{"compound": "gas-phase dissociative ionization e⁻ + VHEt3 → VEt3⁺ (rearranged) + H + 2 e⁻", "method": "B2GP-PLYP-D3(BJ)//ωB97X-D3(BJ)", "remark": "not checked against measurements; spin-contaminated", "thermochemical threshold energy at 0 K [eV]": 8.37}